DFT results

When a Zn atom (with a share of the trapped electrons; neighbours O at 1.96, 2.02 and 2.03 Å; nearest metal Zn at 2.40 Å; 1.83 Å from the defect) at an O vacancy holding one H (charge -1; as H on metal; the missing O was bonded to 4 Zn; nearest metals Zn at 1.6 Å, Zn at 1.8 Å, Zn at 1.8 Å, Zn at 2.3 Å and Zn at 3.1 Å) in amorphous 1:3:6 indium-gallium-zinc oxide is calculated with DFT-r2SCAN (remark: a learned potential made the glass; metals trap two of the electrons, and in HSE06 such forms are almost never as stable as charge +1), the defect-induced increase in the s-electron population of the atom's sphere is 0.07.